First-principles data

- dissociation of adsorbed Al(CH3)2Cl into adsorbed Al(CH3)Cl and CH3 on the Al/Ni-terminated NiAl(110) surface bearing 8.5 CO per nm², cell cross-section 0.94 nm^2: harmonic transition-state theory on rev-vdW-DF2 (remark: this method missed its lab check on clean surfaces' barriers; the barrier may be too high, as the path starts above the reactants' lowest state; any barrier to entering the layer is left out; may be too fast, as any rise to the separated fragments isn't counted) log10 of the reactive sticking probability at 300 °C, assuming no blocking by the layer -8.4
- tetragonal strontium titanium trioxide (space group #140), point defect Co_{Ti}, charge +1, spin 1, about C1 symmetry, nucleus: O with 1 Ti at 1.88 Å, 1 Co at 1.99 Å and 3 Sr at 2.68 to 2.77 Å, 1.99 Å from the atom with the most spin: r2SCAN on HSE06 geometries (remark: a lower, rearranged state exists; some of the distortion may be the host's own; in a test radical the isotropic part was over 25% off the all-electron value) a_iso(¹⁷O) -1.27 MHz, A_dip(¹⁷O) (A∥ = A_iso + 2A_dip) 0.59 MHz
- MgO (space group Fm-3m), N on O's site, charge +4, Cs symmetry, local vibrational mode: the highest of 4: r2SCAN (remark: its lab check passed, but had no case like this) harmonic vibrational wavenumber 980 cm-1, harmonic LVM frequency (defect nitrogen as ¹⁵N instead of ¹⁴N) 961 cm-1
- amorphous Ga-Zn-O with Ga:Zn = 5:1, O atom (bonded to 3 Ga at 1.81 to 2.10 Å), melt-quench model no. 3, without defects: LAK on r2SCAN geometries (remark: such values missed their lab check; a learned potential made the glass) ¹⁷O quadrupolar coupling constant C_Q 4.81 MHz
- amorphous LaAlO3, one H2 molecule, at one cell's lowest site, centred 2.44 Å from the nearest atom of the undisturbed glass, closest contact H to O 2.28 Å, at rest: r2SCAN+rVV10 (remark: a learned potential made the glass; a structure isn't fully relaxed) harmonic wavenumber ν̃ of the highest-frequency guest mode in a rigid glass matrix 4240 cm-1, harmonic wavenumber ν̃ of the 2nd highest guest mode in a rigid glass matrix 620 cm-1, guest harm. vib. freq. (3rd highest, glass fixed) 500 cm-1, 4th highest harmonic normal-mode frequency of the gas species with the glass network fixed 360 cm-1, 5th highest harmonic normal-mode frequency of the gas species with the glass network fixed 290 cm-1, 6th highest harmonic normal-mode frequency of the gas species with the glass network fixed 200 cm-1
- amorphous 1:3:6 indium-gallium-zinc oxide, O atom (neighbours Ga at 1.93 Å (which has 4 O), Zn at 1.97 Å (4 O), Zn at 1.99 Å (3 O), In at 2.16 Å (5 O); 2.54 Å from the defect) at an O vacancy (charge +2; the missing O was bonded to 1 Ga and 3 Zn; nearest metals Zn at 2.0 Å, Zn at 2.5 Å, Zn at 2.8 Å, Zn at 2.8 Å and Ga at 3.0 Å): r2SCAN with a full core hole (remark: such values missed their lab check; a learned potential made the glass; includes a lasting rearrangement of the glass) O K-edge absorption onset shift relative to the same atom without the defect 0.04 eV, ΔE_centroid (O K-edge XAS, relative to the same atom without the defect) -0.18 eV
- HfZrO4 (hafnium zirconate) (space group #7), (W_{Hf}–Si_{Hf}) defect complex, ordered alloy, ground-state structure in each charge state: HSE06 (remark: the supercell may bias an open shell's anisotropy; not checked against measurements) lowest principal value of the elastic dipole tensor for q = +1, EF = E_VBM (positive = expansive) -14.9 eV, P2 (principal elastic dipole components ordered P1 ≤ P2 ≤ P3, positive = expansive), q = +1, EF = E_VBM -4.2 eV, largest principal value of the elastic dipole tensor in charge state +1 with the Fermi level at the VBM (positive for lattice expansion) 7.1 eV
- a-InGaZnO4 (cooling rate 3 K/ps), Ga atom (with a share of the trapped electrons; neighbours O at 1.91, 1.93 and 1.97 Å; nearest metal Zn at 2.42 Å; 3.77 Å from the defect) at interstitial H (charge -1; as a hydroxyl; nearest metals Zn at 2.5 Å, In at 2.6 Å, In at 2.7 Å, In at 2.7 Å and In at 2.7 Å): r2SCAN (remark: such values missed their lab check; a learned potential made the glass; metals trap two of the electrons, and in HSE06 such forms are almost never as stable as charge +1; includes a lasting rearrangement of the glass) ⁷¹Ga C_Q -23.7 MHz, quadrupole asymmetry parameter η 0.66
- Pd 3-atom cluster on α-cristobalite SiO2(101) with 4.9 F per square nanometre, most favorable adsorption geometry found, cluster unreacted with the surface: PBEsol (remark: the same calculation in r2SCAN+rVV10 missed its lab check; an atom lies within the surface; a cluster changed between flat and heaped in this method; the flat form isn't level) cluster binding energy per atom vs. separated adatoms on the surface (positive = bound) 0.75 eV, detachment energy of one atom to an isolated adatom 1.57 eV
- W-site Li in amorphous W64B20N16, averaged over sites: PBEsol on r2SCAN geometries (remark: not checked against measurements; a learned potential made the glass; only 2 sites gave a value; sites were chosen for an easy hop of the host's atom) binding energy with an adjacent tungsten vacancy, positive when binding is favorable 0.34 eV, barrier to jump into a neighbouring W vacancy 0.23 eV, excess activation energy of vacancy-mediated hopping over W's own (hop barrier difference less vacancy binding) -0.83 eV
- Hf (hafnium metal) (space group #194), Ir impurity: PBEsol on r2SCAN geometries (remark: the same calculation in r2SCAN missed its lab check; this route is in doubt) equilibrium Ea for interstitial diffusion, from the ground-state site 2.02 eV
- fluorinated rutile SnO2(110), with 9.3 F per nm², reaction Sn* + 4 F* + 3 HCOOH(g) → Sn vacancy + SnF(HCOO)3(g) + 3 HF(g) at a top Sn atom (originally bonded to 5 O and 1 F), 1.29 nm² cell: ωB97M-V//r2SCAN+rVV10 (remark: r2SCAN+rVV10 missed its lab check on which materials etch; sensitive to the slab's thickness) overall reaction energy per atom removed 5.49 eV
- gaseous BF3, name: boron trifluoride: binary-encounter-Bethe (BEB) theory on Hartree-Fock orbitals with an ωB97M-V threshold (remark: this method missed its lab check; its ionization threshold is unsure) peak total electron-impact ionisation cross-section 4.17 Å²
- borosilicate glass with an atomic ratio B:Si = 4:15 (modeled as Si30B8O72), reaction Si-O + HCl → Si-Cl + H-O of one molecule with one Si-O bond, minimum from a search over such bonds: rev-vdW-DF2 on r2SCAN+rVV10 geometries (remark: barely checked against measurements; the glass is a bond-switching model; probably about 0.2 eV too low, to judge by coupled cluster on molecules) transition-state energy relative to the gas-phase molecule and pristine glass 0.70 eV
- rearranged bare C54-TiSi2(001) carrying 5.1 adsorbed N per nm², 1.57 nm^2 surface supercell: rev-vdW-DF2//r2SCAN+rVV10 (remark: a rebuilt layer, which a real surface needn't reach) φ 4.63 eV, work function shift with respect to the unmodified surface 0.04 eV
- cubic diamond (carbon), (C_{i}–Al_{C}) defect complex, charge 0, spin 1/2, about C1 symmetry, nucleus: Al with 5 C at 1.79 to 2.24 Å, part of the defect, 4.11 Å from the atom with the most spin: HSE06 aluminum-27 nuclear quadrupole coupling eQV_zz/h 26.2 MHz, η 0.07, integrated spin magnetization in the atom's Voronoi volume 0.004 electrons, p-orbital spin population in the atom's PAW sphere 0.002 electrons, d-orbital spin population in the atom's PAW sphere 0.001 electrons